DFT results

We ran r²SCAN on an atomically thin sheet of ordered In0.5Ga0.5Se and found that its ionization potential is 6.14 eV.
We ran r²SCAN on a neutral vacancy on the W sublattice (V_{W}) (8-fold site) in NbW3 (Cmmm, no. 65) (36-atom simulation cell) and found that its average DOS within approximately ±0.4 eV of the Fermi level is 0.552 states/eV per atom.
When Ge2SnTe3(010) (Cm, no. 8) (t_film = 6.5 Å) is calculated with HSE, the electron affinity (EA) is 4.16 eV.
We ran LDA on HfTaN2 (P-6m2) and found that its average DOS within approximately ±0.2 eV of the Fermi level is 0.311 states/eV per atom and its average band velocity magnitude at E_F is 5.059 10⁵ m/s.
When an atomically thin sheet of Ge4H (Br-terminated in place of the outermost H) is calculated with HSE, the electron affinity (EA) is 5.10 eV.
We ran r²SCAN on Ga at the Pb position (Ga_{Pb}) in La4Pb3 (I-43d, no. 220) (site fraction 1/12) and found that its energy of substitution is 1.00 eV.
When HfNNbO3(100) (P21, no. 4) (t_film = 14.9 Å) is calculated with r²SCAN, the specific surface energy is 1.49 J/m².
When Pb at the Al position (Pb_{Al}) (next to 4 As) in ordered AlP0.25As0.75 (Pmm2, no. 25) (site fraction 1/16) is calculated with PBEsol+D3(BJ) (remark: doubtful: the moment doesn't fit the electron count, so bands are partly filled on this k-mesh), the calculated largest gap near E_F is 0.906 eV and the calculated ε(lowest unoccupied) − ε(highest occupied) is 0.000 eV.
We ran GGA-PBE on a neutral vacancy on the F sublattice (V_{F}) in a sheet of cadmium difluoride (36-atom simulation cell) (remark: doubtful: the moment doesn't fit the electron count, so bands are partly filled on this k-mesh) and found that its net spin magnetization integrated over the cell is 0.500 μB and its largest local spin magnetic moment μ_spin is 0.028 μB.
When a neutral vacancy on the Sn sublattice (V_{Sn}) (site 1 of 4) in Ge3SiSn2 (P3m1, no. 156) (36-atom simulation cell) is calculated with HSE, the calculated ε(lowest unoccupied) − ε(highest occupied) is 0.000 eV and the largest local spin magnetic moment μ_spin is 0.002 μB.
When N at the O position (N_{O}) in 1T-Li2MnO2 (25% N doping) is calculated with GGA-PBEsol, the cell parameter a is 3.129 Å, the c-axis lattice parameter is 5.258 Å, the average distance from the impurity site to the 7 nearest atoms is 2.070 Å and the per-atom volume change ΔV/V_0 is -1.990 %.
When Hf2ZrW3N6 (P3) is calculated with GGA-PBEsol, the average DOS within approximately ±0.4 eV of the Fermi level is 0.148 states/eV per atom and the alloy formation enthalpy from the P3 parent compounds ZrWN2 and HfWN2 is -3.280 meV atom⁻¹.
When an atomically thin sheet of α-plumbous oxide (P4/nmm, no. 129) (1L) is calculated with rev-vdW-DF2, the cleavage energy E_cl is 0.28 J/m².
We ran GGA-PBEsol on hcp yttrium(10-11) (P63/mmc, no. 194) (t_film = 8.2 Å) and found that its specific surface energy is 1.09 J/m².
When 6H-zinc(II) sulfide(10-10) (P63mc, no. 186) (t_film = 4.3 Å) is calculated with GGA-PBEsol, the calculated E_g is 0.81 eV. When bulk ZnS (6H, P63mc) is measured, the band gap is 3.84 eV.
We ran SevenNet-0 (machine-learned potential) on GeN2OSi(010) (Cc, no. 9) (t_film = 8.5 Å) and found that its specific surface energy is 1.76 J/m².
We ran GGA-PBEsol on half-Heusler AuPbY(110) (t_film = 4.8 Å) and found that its electron affinity (EA) is 3.49 eV.
When the (11-20) surface of TiP-type HfP (P63/mmc) (3.6 Å film) is calculated with GGA-PBEsol, the average DOS within approximately ±0.2 eV of the Fermi level is 0.427 states/eV per atom.
We ran rVV10+U on AgBiMo2O8 (I-4, no. 82) and found that its atomic volume is 13.8 A^3/atom.
We ran PET-OMAD-S (machine-learned potential) on CdPb4Te5(110) (I4/m, no. 87) (t_film = 7.1 Å) and found that its specific surface energy is 0.29 J/m².
We ran PBE+D3(BJ) on ordered MoSe0.5Te1.5 (Pm, no. 6) and found that its cell parameter a is 6.248 Å, its b lattice parameter is 3.415 Å, its c-axis lattice parameter is 13.07 Å, its density is 7.803 g cm⁻³, its average nearest-neighbor distance ⟨d_NN⟩ is 2.657 Å and its angle between the a and c axes of the conventional cell is 93.98 degrees.
When MgZn2O3 (Ama2) is calculated with LDA (remark: doubtful: it includes the strain energy of another functional's geometry), the alloy formation enthalpy from the Pm-3n parent compounds MgO and ZnO is -5.395 meV atom⁻¹.
We ran PBEsol+D3(BJ) on Ga at the Sn position (Ga_{Sn}) (site 1 of 2) in GeN4SiSn (Pm, no. 6) (site fraction 1/4) (remark: doubtful) and found that its net spin magnetization integrated over the cell is 0.163 μB and its largest local spin magnetic moment μ_spin is 0.058 μB.
We ran PET-OMat-S (machine-learned potential) on ordered Cd0.5Zn0.5O (Cm, no. 8) and found that its atomic volume is 14.6 A^3/atom.
When Ge7Si5 (Cm, no. 8) is calculated with SevenNet-0 (machine-learned potential), the ΔH_f is -0.01 eV per atom.
We ran GGA-PBE on ordered HgSe0.4Te0.6(11-20) (R3m, no. 160) (t_film = 6.9 Å) and found that its specific surface energy is 0.12 J/m².
We ran r²SCAN on IrInBi (F-43m) and found that its average DOS within approximately ±0.2 eV of the Fermi level is 0.449 states/eV per atom and its average band velocity magnitude at E_F is 7.194 10⁵ m/s.
When Sb at the As position (Sb_{As}) (site 1 of 5) in ordered Ga0.6Al0.4As (R3m, no. 160) (site fraction 1/20) is calculated with GGA-PBEsol, the energy of substitution is 0.68 eV.
We ran GGA-PBE on CoFe2Pd (P4/mmm, no. 123) and found that its average DOS within approximately ±0.2 eV of the Fermi level is 0.720 states/eV per atom, its average band velocity magnitude at E_F is 3.372 10⁵ m/s, its spin polarisation of the electronic states near the Fermi level is -60.02 %, its G_Hill is 72.06 GPa, its modulus of elasticity (Hill average) is 189.9 GPa and its elastic constant C11 is 273.3 GPa.
When Cd2SeTe3Zn2(11-20) (R3m, no. 160) (t_film = 11.1 Å) is calculated with PBE0, the calculated E_g is 2.72 eV.
When a sheet of HgGeCl6 is calculated with HSE06@PBE, the electron affinity (EA) is 4.63 eV.
We ran AM05 on a neutral vacancy on the Sb sublattice (V_{Sb}) (site 1 of 2) in AsIn5P2Sb2 (Cm, no. 8) (pure-element reservoirs, 30-atom supercell) (remark: doubtful: it includes the strain energy of another functional's geometry) and found that its ΔE_f is 1.69 eV.